First-principles data

- Pt2SnSb [Pmmn]: DFT-r2SCAN density 12.73 g/cm³, energy above competing phases 1 meV/atom, cohesive energy 4.81 eV/atom, states at Fermi level 0.43 per eV per atom
- calcium ferrate(IV) [R-3c]: r2SCAN+U density 4.46 g/cm³, energy above competing phases 9 meV/atom, states at Fermi level 0.11 per eV per atom
- Hg₂O₆TaTl [R-3]: r2SCAN+rVV10 density 11.09 g/cm³, cohesive energy 4.37 eV/atom
- ErLuCl6 [Amm2]: r2SCAN+rVV10 density 5.00 g/cm³, energy above competing phases 8 meV/atom
- AsGeHf [P4/nmm]: DFT-r2SCAN density 9.78 g/cm³, energy above competing phases 54 meV/atom, cohesive energy 5.08 eV/atom, states at Fermi level 0.31 per eV per atom
- Au₂Ra [P6/mmm]: DFT-PBE density 11.15 g/cm³, cohesive energy 3.16 eV/atom, states at Fermi level 0.31 per eV per atom
- CClLa₂N₃ [Cmmm]: DFT-r2SCAN density 4.77 g/cm³, energy above competing phases -96 meV/atom, cohesive energy 6.05 eV/atom
- Be₂H₆Sr [I4/mmm]: DFT-r2SCAN density 1.89 g/cm³, energy above competing phases 71 meV/atom, cohesive energy 2.90 eV/atom